DFT results

the gas-phase dissociative ionization e⁻ + CF3COF → CF3⁺ + FCO + 2 e⁻, parent molecule: trifluoroacetyl fluoride | r2SCAN-D4//ωB97X-D3(BJ) | thermochemical threshold Eth(0 K): 12.68 eV
H-covered Ge(111), band of the symmetric As-H stretch of AsH2 bonded to Ge (one mode per cell) at the reacting site after the step AsH3(g) + H* → AsH2* + H2(g) (at a surface Ge atom), 1.2 nm² cell | rev-vdW-DF2 (remark: the product may have lower forms) | average bond length for the stretching mode: 1.538 Å
aqueous conversion of [In(H2P2O7)(H2O)5]⁺ (octahedral, singlet, ligand bound by 1 phosphoryl O, protonated at phosphoryl O ×2) to [In(H2P2O7)(H2O)5]⁺ (capped octahedral, singlet, ligand bound by 2 phosphoryl O, protonated at phosphoryl O ×2), ligand, in any protonation state: pyrophosphate | ωB97M-V/SMD//B3LYP-D4 with 12 explicit outer waters and a learned potential's vibrations (remark: not checked against measurements; unsure by about 10 kJ/mol) | ΔG⦵ at 25 °C: 20.0 kJ mol⁻¹
clean W(110), reaction [O]* + HfCp(NMe2)3 → NMe2* + [O]Hf(C5H5)(NMe2)2 (HfCp(NMe2)3 = (cyclopentadienyl)tris(dimethylamido)hafnium) at a full inhibitor layer of butanoic acid (bound by nPrCOOH → C4H7O* + O* + ½ H2; 4.0 per nm²), 1.48 nm² supercell | rev-vdW-DF2//r2SCAN+rVV10 (remark: not checked against measurements; from a constrained structure, not a true saddle) | ETS − E(separated reactants): 3.39 eV | surface reaction barrier starting from the adsorbed state: 4.27 eV
amorphous In-Zn-O with In:Zn = 1:3, Zn atom (bonded to 4 O; 3.40 Å from the defect) (the lower in coupling of 2 such) at an O vacancy (charge 0; the missing O was bonded to 1 In and 3 Zn; nearest metals Zn at 1.6 Å, Zn at 1.8 Å, In at 1.9 Å, Zn at 3.1 Å and Zn at 3.2 Å) | LAK on r2SCAN geometries (remark: such values missed their lab check; a learned potential made the glass; it may ionize in a larger cell) | ⁶⁷Zn C_Q: 16.9 MHz
reaction dmpd* → CH3C(CH2)CC(CH2)CH3* + H* on Ru(10-11), dmpd: 2,4-dimethylpentadienyl | RPBE//rev-vdW-DF2 (remark: not checked against measurements) | energy of reaction with all species adsorbed separately: -0.42 eV
clean Cu(111), N atom (bonded to 2 H and C, and to Cu of the surface) of intact adsorbed MeNH2, surface coverage 1.14 nm⁻² | RPBE ΔSCF on r2SCAN+rVV10 geometries (remark: its lab check passed, but had no case like this) | N 1s core-level binding energy (CLBE, Fermi-level reference, aligned to one measured peak): 399.89 eV
Al2Ca [Fd-3m], Ca_Al-V_Al pair | r²SCAN (remark: this method missed its lab check on diffusion in compounds) | effective formation energy at 300 °C and exact stoichiometry: 3.04 eV
H/Si0.5Ge0.5(100)-(2×1) at a coverage of one H on each dimer atom, etch step (*Ge)2(*SiH)GeH + NF2(g) → (*Ge)2(*SiH)Ge• + NHF2(g) (NF2• taking H), 1.22 nm² surface cell | rev-vdW-DF2//r2SCAN+rVV10 (remark: not checked against measurements; one random arrangement of the alloy) | adsorption energy of the pre-reaction complex (negative if exothermic): -0.12 eV | reaction energy from separated reactants to separated products: -0.22 eV | final-state energy relative to the separated reactants (products still adsorbed): -0.47 eV | desorption energy E_des of the volatile product: 0.25 eV
O dangling bond (backed by one Si) with added H near the interface of SiO2 on Si(110), in the amorphous SiO2, 5.8 Å away from interface 1 | HSE (remark: one site in one model; a lower structure may be missing; this method missed its lab check) | binding energy (positive if bound) relative to interstitial H 5.2 Å into the amorphous SiO2 (Fermi level at the VBM of Si): 3.49 eV | binding energy (positive if bound) relative to interstitial H 5.2 Å into the amorphous SiO2 (Fermi level at mid-gap of Si): 3.49 eV | binding energy (positive if bound) relative to interstitial H 5.2 Å into the amorphous SiO2 (Fermi level at the CBM of Si): 3.49 eV
isolated slab with 6 metal-atom layers built from bulk ferroelectric Pca21 Hf0.5Zr0.5O2 in the (010) orientation, polar along c, Hf and Zr ordered in alternate layers, after adsorption of 2 NH3 on each face of the 27 Å² cell | LDA on r2SCAN+rVV10 geometries (remark: not checked against measurements; sensitive to the arrangement of H) | magnitude of the vacuum potential step across the slab: 0.00 eV
gaseous SnMe3(NCO), name: (isocyanato)trimethyltin | ωB97M-V without VV10//ωB97X-D3(BJ) (remark: not checked against measurements) | mean electronic polarisability at zero frequency: 14.5 Å^3
Cd (cadmium) [P6_3/mmc], shear displacement of 1/3[-12-10] across the (10-11) slip plane | r²SCAN (remark: not checked against measurements) | unstable stacking fault energy γ_usf with relaxation only normal to the slip plane: 314 mJ/m² | normalised shear displacement at the peak of the γ-line, out-of-plane relaxation only: 0.5 | theoretical shear strength from the maximum slope of the γ-surface slip path, with relaxation only perpendicular to the slip plane: 3.56 GPa
layer of Br adatoms on the Al-terminated (110) surface of Al3Ti, surface cell area 1.4 nm² | r2SCAN+rVV10//rev-vdW-DF2 (remark: not checked against measurements; the surface itself rearranges; at best metastable in rev-vdW-DF2; may be far too high, as forms that rebuild the surface were set aside) | integral formation energy per adsorbate at 9.3 nm⁻², referred to gaseous Br2: -1.82 eV
zinc blende GaN with Mg on 4.17% of the cation sites and Zr on 4.17% of the cation sites, stress-free, one quasi-random Ga44Mg2Zr2N48 cell | r2SCAN+rVV10 (remark: not checked against measurements) | E − Ewz: 28.5 meV per formula unit
glassy InGaZnO4, Zn atom (bonded to 4 O; to 5 O without the defect; 3.78 Å from the defect) at an O vacancy holding two H (charge +2; as one H on metal and a hydroxyl; the missing O was bonded to 2 In, 1 Ga and 1 Zn; nearest metals In at 2.0 Å, Zn at 2.1 Å, Ga at 2.3 Å, In at 2.8 Å and Zn at 3.2 Å) | HSE06 on r2SCAN geometries (remark: such values missed their lab check; a learned potential made the glass) | ⁶⁷Zn C_Q: -24.2 MHz